Computed values

SnSiS4 (space group C2) by DFT (PBEsol) => avg. 1NN shell distance (S site) 2.190 Å